TM run on SmIr3B (Pm-3m), +1.5% biaxial strain in the (001) plane, other dimensions held finished: density of states within about 0.2 eV of the Fermi energy = 1.721 states/eV per atom, spin polarisation in the vicinity of the Fermi level = 68.34 %, maximum local spin moment = 5.089 μB